Computed values

[optB88-vdW] Ta₂PdSe₆, nanosheet: vacuum work function = 5.20 eV
[GGA-PBEsol] MgHgSeTe (space group R3m), neutral H interstitial, 28-atom cell, from the pure elements (remark: doubtful): E_form = 1.31 eV
[GGA-PBE] Ta₃S₄ (space group C2/m): enthalpy of formation = -0.94 eV per atom
[GGA-PBE] Ge2Si3C3Sn2 (space group P3m1): electronic DOS in a window of about ±0.4 eV centered on the Fermi energy = 0.113 states/eV per atom